LAK on r2SCAN geometries run on am-In2O3, O atom (bonded to 4 In; 2.68 Å from the defect) at an O vacancy holding two H (charge 0; as two H on metals; the missing O was bonded to 4 In; nearest metals In at 2.0 Å, In at 2.2 Å, In at 2.3 Å, In at 2.6 Å and In at 3.7 Å) (remark: such values missed their lab check; a learned potential made the glass) finished: ¹⁷O quadrupolar coupling constant C_Q = 2.97 MHz
HSE06 on r2SCAN geometries run on non-crystalline In-Zn oxide of metal composition In:Zn = 5:1, O atom (bonded to 4 In; 2.80 Å from the defect) at an O vacancy holding two H (charge +2; as one H on metal and a hydroxyl; the missing O was bonded to 3 In; nearest metals In at 2.1 Å, In at 2.1 Å, In at 2.3 Å, In at 3.4 Å and In at 3.6 Å) (remark: such values missed their lab check; a learned potential made the glass; includes a lasting rearrangement of the glass) finished: ¹⁷O quadrupolar coupling constant C_Q = 1.26 MHz
harmonic transition-state theory on rev-vdW-DF2 run on decomposition of adsorbed Al(CH3CH(CH2)CH3)2(Me-amd) to adsorbed Al(CH3CH(CH2)CH3)(Me-amd) and CH3CH(CH2)CH3 on the (110) surface of IrAl terminated by aluminum and iridium, Me-amd: N,N'-dimethylacetamidinate (remark: this method missed its lab check on barriers) finished: log10 k_fwd (s⁻¹) at 200 °C = 10.1, log10 k_fwd (s⁻¹) at 300 °C = 10.6, log10 k_fwd (s⁻¹) at 400 °C = 11.0, base-10 logarithm of the per-site reverse rate constant in s⁻¹ at 300 °C and unit coverages = 3.5, log10 of the reactive sticking coefficient at 300 °C = 0.0
ωB97M-V/SMD//B3LYP-D4 with no outer waters run on aqueous [Ru(C7H5O2)(H2O)5]²⁺, octahedral, doublet, ligand bound by 1 carboxyl O; ligand, in any protonation state: benzoate finished: E_HOMO = -9.639 eV, ε_LUMO (orbital may be diffuse) = -1.546 eV, continuum-model energy of solvation = -925.9 kJ mol⁻¹, magnitude of the dipole moment with the center of mass as origin = 18.38 D
r2SCAN + T-matrix and Boltzmann transport run on β-Ga2O3 (C2/m), vacancy on O's site, threefold (two octahedral Ga neighbors) O site, charge +2, no free-carrier scattering, 1e20 defects/cm³ (remark: this method missed its lab check on dopants that give free carriers; the defect's scattering is probably a little low; a lower structure may have been missed; this charge state may not be the stable one) finished: defect contribution to the mean phonon scattering rate at 1.5 THz = 20 ns⁻¹, defect contribution to the mean phonon scattering rate at 2 THz = 200 ns⁻¹, defect contribution to the mean phonon scattering rate at 3 THz = 110 ns⁻¹, defect contribution to the mean phonon scattering rate at 4 THz = 130 ns⁻¹, defect contribution to the mean phonon scattering rate at 6 THz = 140 ns⁻¹
HSE06 on r2SCAN+rVV10 geometries run on Pca2₁ ZrO2 with 6.25% Ce on the cation sites, clamped to the polar phase's (111) plane at -3% biaxial strain, in its own lowest orientation, one quasi-random Zr30Ce2O64 cell (remark: not checked against measurements) finished: E_HOMO − E_HOMO(polar Pca2_1 film), anion-aligned = 0.00 eV, ΔEC relative to the polar Pca21 film (aligned at the anions) = 0.00 eV
DD-PBE0 run on interstitial O in amorphous Ga-Zn oxide (Ga:Zn = 1:5), at a site where it rests at charge 0 as a peroxide ion, with O bonded to Zn at 1.93 Å, Zn at 1.95 Å, and O bonded to Zn at 1.95 Å, Ga at 1.98 Å (remark: a learned potential made the glass; not checked against measurements, and a related check on crystals missed; a single hole may be bound too weakly; one site in one model) finished: defect correlation energy U_eff = -1.29 eV
r2SCAN+rVV10 run on monolayer GaSe-type AlS on a polar monolayer of α-In2Se3, 2×2 on √3×√3 cells, rotated by 30°, the polar layer strained to fit, the polar layer's dipole towards GaSe-type AlS, which lies on its fourfold side (remark: not checked against measurements) finished: interlayer BE = 11.58 meV Å⁻², van der Waals gap (distance between facing atomic planes) = 3.490 Å, electrostatic potential difference (top vacuum minus bottom vacuum) = 1.373 V, electron transfer from the polar layer to GaSe-type AlS = -1.18 ×10¹² cm⁻²
DFT (r2SCAN) run on amorphous In-Zn oxide (In:Zn = 1:1), In atom (neighbours O at 2.09, 2.19, 2.21, 2.28, 2.29 and 2.30 Å; nearest metal In at 3.22 Å; 4.86 Å from the defect) at an O vacancy (charge +1; the missing O was bonded to 4 In; nearest metals In at 2.1 Å, In at 2.3 Å, In at 2.4 Å, In at 2.4 Å and Zn at 3.3 Å) (remark: a learned potential made the glass; it may ionize in a larger cell; this form is never the stable one in HSE06) finished: atomic s spin population ρs in the PAW sphere = 0.005 electrons, np↑ − np↓ within the atomic PAW sphere = 0.002 electrons, local d spin magnetization in the PAW sphere = 0.000 electrons
r2SCAN+rVV10//rev-vdW-DF2 run on reaction Ti(N(CH3)2)Cl* → TiCl* + N(CH3)2* on Si-terminated C54-TiSi2(111) (remark: this method puts whole depositions too far uphill) finished: reaction energy with each species adsorbed separately = -0.03 eV
RPBE//r2SCAN+rVV10 run on 4H-SiC(0001), with one H on each top Si atom, reaction Si-H* + Si2Cl6 → Si-Si(SiCl3)Cl2* + HCl (ligand exchange on a hydrogen-ended surface; SiCl3 = trichlorosilyl), 0.98 nm² cell (remark: not checked against measurements; on the hexagonally stacked one of this polytype's two terraces) finished: energy barrier relative to the adsorbed reactants = 4.10 eV, energy of the transition state with respect to the infinitely separated reactants = 4.34 eV, reverse activation energy relative to the adsorbed products = 2.26 eV, overall kinetic barrier (largest E_later − E_earlier over all pairs of states, counting desorption) = 4.34 eV
r2SCAN+rVV10 run on α-cristobalite SiO2(101) with 4.9 single silanols per nm², gain peak (mostly the O-H stretch of weakly hydrogen-bonded OH bonded to Si; the lower in wavenumber of 2 such) in the infrared difference spectrum (after less before, reacting groups only, field normal to the surface, 20 cm-1 line width) of the step O-H* + SiMe3Cl → O-SiMe2Cl* + CH4, 1.6 nm² cell (remark: such values missed their lab check in r2SCAN+rVV10; the product may have lower forms) finished: band position (harmonic approximation) = 3711 cm^-1